Simulation summary

Crystal & Symmetry & Case & Theory & Remark & Cell volume per atom [A^3/atom] \\
\hline
B$_2$NSb & P3m1 & - & LDA & - & 11.6 \\
In$_3$GaP$_4$ & Cm & - & GGA-PBEsol & - & 24.0 \\
BeZn2SSe2 & P3m1 & - & PET-OMat-S (machine-learned potential) & - & 20.5 \\
HfTiN$_2$ & P4/mmm & - & GGA-PBEsol & - & 10.4 \\
AuScSSe & R3m & - & SevenNet-l3i5 (machine-learned potential) & doubtful: it relaxed to a cell whose proportions differ from the given one's by over 8% & 24.8 \\
FePO$_3$ & R3m & -1% biaxial strain in the (0001) plane & PET-OMat-S (machine-learned potential) & - & 13.4 \\
PbSi$_2$C$_2$Sn & P3m1 & - & MACE-MPA-0 (machine-learned potential) & - & 18.1 \\
InGaNAs & R3m & - & GGA-PBEsol & - & 18.8 \\
ScInCS & P3m1 & - & LDA & - & 19.5 \\
BaSrTi2O6 & R3m & -1% biaxial strain in the (0001) plane & PET-OMat-S+D3(BJ) (machine-learned potential) & - & 12.4 \\
iron palladium & Pm-3m & at 1.5 GPa & EAM (force field) & not the ground state & 13.0 \\
BaSr$_2$TiWO$_8$ & R3m & - & PET-OMAD-S (machine-learned potential) & - & 15.5 \\